Simulation summary

alpha-aluminium oxide in R-3c, no. 167, substitutional Sb impurity at the Al site, charge +1, spin 1/2, about C3 symmetry | r2SCAN on HSE06 geometries (remark: this charge is never the stable one) | net unpaired spin on all aluminum atoms combined 0.00 electrons | net unpaired spin on all oxygen atoms combined 0.66 electrons | net unpaired spin on all antimony atoms combined 0.34 electrons